transition-state theory on r²SCAN+rVV10 with PBEsol's prefactor predicts that one Cu atom adsorbed on the Rh(111) slab with an applied equibiaxial tensile strain of 3% (remark: not checked against measurements; the slab's magnetism may be an artefact; only a scale, as the barrier is under 3 kT) has an adatom hop rate per path along the easy diffusion direction at 250 °C of 1.3e+11 s⁻¹ and an adatom hop rate per path along the easy diffusion direction at 400 °C of 2.4e+11 s⁻¹.
transition-state theory on RPBE gives a Ta adatom on Al(111) (remark: the same calculation in r2SCAN+rVV10 missed its lab check on barriers; the prefactor is assumed, and may be tenfold off) an adatom hop rate per path along the easy diffusion direction at 25 °C of 1e+10 s⁻¹, an adatom hop rate per path along the easy diffusion direction at 100 °C of 4.7e+10 s⁻¹ and an adatom hop rate per path along the easy diffusion direction at 250 °C of 2.9e+11 s⁻¹.